Computed values

We ran LDA on α-germanium nitride (remark: doubtful) and found that its hole mass (harmonic mean over directions) is 1.353 m_e.

When an ultrathin sheet of CuCrTe2 (P-4m2) (1 layer) is calculated with rev-vdW-DF2, the density of states within about 0.2 eV of the Fermi level is 0.723 states/eV per atom, the spin polarisation near the Fermi level is 99.95 % and the largest spin moment on one atom is 2.950 μB.

We ran GGA-PBEsol on the (0001) surface of rhombohedral YOF (R-3m) (18.8 Å film) and found that its electron affinity is 1.75 eV.

When Sc2InAlN4 (Pmm2) is calculated with LDA, the calculated widest gap near the Fermi level is 1.105 eV and the calculated gap between filled and empty levels is 1.105 eV.